{"formula": "NiRbBr₃", "sg": "No. 194", "case": "(112̄0) facet, thickness t = 14.5 Å", "xc": "HSE06 hybrid DFT", "remark": "not the ground state", "ionisation energy [eV]": 6.82}